clean W(110) vs. amorphous SiO2 with 4.1 OH/nm², initial uptake of methoxo(methyl)bis(methylcyclopentadienyl)hafnium after the inhibitor (dimethylamino)trimethylsilane (100 Pa; a full layer wherever it stays), precursor gas at 10 Pa by transition-state theory on rev-vdW-DF2//r²SCAN+rVV10 (no better than guessing on published processes) (remark: this method missed its lab check on sticking probabilities; first steps on ideal surfaces, not a film's selectivity; one patch of a glass that a learned potential made; the reference surface relaxed to a lower form; the slab has a lower form; this approach missed its lab check on selectivity; uptake on SiO2 is rough; uptake on W(110) is rough) => log10 of the relative uptake rate on W(110) versus SiO2 at 150 °C 29.1, log10 of the relative uptake rate on W(110) versus SiO2 at 250 °C 23.6